Simulation summary

1. Li$_{6}$SnGeSb$_{6}$Te$_{14}$ in #146: DFT (r2SCAN) K$_{0}$ 26 GPa
2. HgZn$_{2}$Te$_{3}$ in #9: hybrid DFT (HSE06) computed E$_{g}$^dir 1.33 eV, density 6.39 g/cc, energy relative to the most stable decomposition products 5 meV per atom
3. MgVO2 in P4/mmm: r2SCAN+U maximum on-site magnetic moment 2.18 Bohr magnetons, μ$_{0M}$ 0.00 T, E(lowest non-FM order) − E(FM) -220 meV per magnetic atom
4. BiInO3 in Pnma, (101) surface: DFT (r2SCAN) γ$_{surf}$ 0.83 J/m^2
5. CuTi2O5 in C2/c: Boltzmann equation in r2SCAN+U (remark: without scattering by spins) ratio of maximum to minimum directional lattice thermal conductivity at 300 K from the Boltzmann transport equation with r2SCAN+U 1.41, lowest directional κ$_{L}$ at 300 K (r2SCAN+U, phonon BTE) 4.77 W/mK, average κ$_{lat}$ (r2SCAN+U, 300 K) 5.45 W/mK
6. CaAl in Cmcm: r2SCAN, from the optical spectrum Drude plasma frequency 4.33 eV
7. CdZnO$_{2}$ in #26: hybrid DFT (HSE06) average volume per atom 14.0 Å³ per atom
8. Ce2O2Se in P-3m1: DFT (r2SCAN) average volume per atom 20.0 Å³ per atom
9. Zn$_{2}$BeO$_{3}$ in #44: Boltzmann equation in the hybrid HSE06 wave-like tunneling fraction of κ$_{L}$ at 300 K from the Boltzmann transport equation with HSE06 1.48 %, κ$_{L}$,max/κ$_{L}$,min at 300 K (HSE06, BTE) 1.15, HSE06-BTE phonon thermal conductivity at 300 K, minimised over all directions 20.31 W/mK, mean ratio of phonon linewidth to phonon frequency at 300 K from the Boltzmann equation with HSE06 force constants 1.18 %, average lattice thermal conductivity at 300 K from the Boltzmann transport equation (HSE06) 22.26 W/mK, orientation-averaged phonon thermal conductivity at 300 K for a crystallite size of 20 nm, calculated with the HSE06 hybrid functional 6.8 W/mK
10. BaCd2As2 in Pnma: HSE06+D3 average volume per atom 25.8 Å³ per atom
11. Nb2BC in Cmcm, spin-orbit: if heavy: anisotropic Eliashberg theory in r2SCAN anisotropic Eliashberg T$_{c}$ (r2SCAN, with any spin-orbit correction) 7.4 K
12. Ta$_{2}$Mn$_{3}$Ge in #194: DFT (r2SCAN) average volume per atom 13.9 Å³ per atom
13. PbSb$_{2}$Te in #160: r2SCAN+rVV10 shear modulus G 22 GPa, modulus of elasticity 55 GPa
14. Bi$_{4}$CoRh$_{3}$Te$_{4}$ in #146, temperature: 600, bands: hse06, carriers: holes, doping: 19: r2SCAN's bands fitted to HSE06's (with spin-orbit coupling) bandgap of the input band structure (HSE06 with SOC) 0.28 eV
15. Ta$_{2}$CN(10$\bar{1}$2) in #194: DFT (r2SCAN) γ$_{surf}$ 2.61 J/m^2
16. CsPbAs in P63mc: r2SCAN+rVV10 E$_{form}$ -0.48 eV atom⁻¹
17. LaSmO$_{2}$Te in #156: hybrid DFT (HSE06) average volume per atom 21.3 Å³ per atom
18. CoPt8 in I4/mmm, j: 0.5, double counting: fixed, bands: r2scan, kelvin: 600: r2SCAN+DMFT at 600 K with J = 0.5 eV and a fixed double counting relative resistivity variation (assumed scattering rate 1/τ → 0.1/τ) 59 %
19. LiLu2AgMg8S12 in F222: DFT (r2SCAN) average volume per atom 18.4 Å³ per atom
20. lithium fluoride (LiF) in #194: DD-r2SCANH difference between the lowest direct and fundamental band gaps (E$_{dir}$ − E$_{g}$) in DD-r2SCANH 0.00 eV
21. BeSiTe2 in R3m: r2SCAN+rVV10 density 4.68 g/cc, energy relative to the most stable decomposition products 189 meV per atom, cohesive energy E$_{c}$ 3.51 eV atom⁻¹, D(E$_{F}$) 0.07 per eV per atom
22. Cs$_{4}$VSe$_{4}$ in #218: DFT (r2SCAN) (remark: the magnetic order is undecided) maximum on-site magnetic moment 0.99 Bohr magnetons, μ$_{0M}$ 0.01 T, E(lowest non-FM order) − E(FM) -1 meV per magnetic atom
23. Sc$_{2}$B$_{2}$Se in #187: DFT (r2SCAN) net spin moment 0.00 Bohr magnetons per atom
24. SnGe3O8 in Cmmm: DFT (r2SCAN) computed E$_{gap}$ 2.09 eV
25. Hf2B2C in P63/mmc: phonons alone in r2SCAN, at 300 K electronic mean free path ℓ at T = 300 K calculated with r²SCAN 30.2 nm
26. Cu$_{3}$Ge$_{2}$Sb(10$\bar{1}$0) in #194: DFT (r2SCAN) (remark: perhaps lowered by a distortion) γ$_{surf}$ 0.67 J/m^2
27. LiBiSe2 in R-3m: r2SCAN+rVV10 net spin moment 0.00 Bohr magnetons per atom
28. Cu$_{2}$In$_{2}$Te$_{3}$S(001) in #5: r2SCAN+rVV10 γ$_{surf}$ 0.57 J/m^2
29. Lu$_{3}$HfPt$_{4}$Sn$_{4}$(001) in #121: DFT (r2SCAN) γ$_{surf}$ 1.47 J/m^2
30. Ti2Be2C3 in P63/mmc: DFT (r2SCAN) intraband plasma energy at the r2SCAN level 3.51 eV, ρ(300 K) for 8 nm × 8 nm wire from r2SCAN 48.2 μΩ·cm, phonon contribution to the resistivity at 77 K (Ziman formula, r2SCAN meta-GGA) 1.95 μΩ·cm, r2SCAN Drude scattering time τ at 300 K 13.1 fs, phonon-limited (1/ρ)(dρ/dT) at T = 300 K 0.462 % per K, resistivity anisotropy ρ$_{max}$/ρ$_{min}$ (r2SCAN) 1.67
31. TiWO$_{4}$(100) in #12: r2SCAN+rVV10 γ$_{surf}$ 1.49 J/m^2
32. MgPb$_{2}$Bi$_{2}$ in #164: DFT (r2SCAN) density 8.59 g/cc, energy relative to the most stable decomposition products 84 meV per atom, cohesive energy E$_{c}$ 2.41 eV atom⁻¹, D(E$_{F}$) 0.30 per eV per atom